Calculated properties

[r2SCAN+rVV10] a free-standing (001) film of 6 cation layers cut from antipolar orthorhombic (Pbca) Hf0.5Zr0.5O2, indexed on a 10.0 × 5.2 × 5.1 Å cell, Hf and Zr in alternate planes, with 2 × (O replaced by 2 F) on each face per 53 Å² cell (remark: not checked against measurements): average bond length of 3-fold coordinated surface O = 2.10 Å, average net atomic charge (Bader) of surface oxygen with 3 cation neighbors = -1.31 e, average bond length of 4-fold coordinated surface O = 2.20 Å, average net atomic charge (Bader) of surface oxygen with 4 cation neighbors = -1.35 e